Computed values

Compound; Space group; Method; Result
Rb2K3WO6; C2/m; r2SCAN meta-GGA; volume per atom 18.2 Å³/atom
Nb5Ru6Cu; Immm; r2SCAN meta-GGA; "reflectance dip wavelength 670 nm; reflectance at the dip minimum 57 %"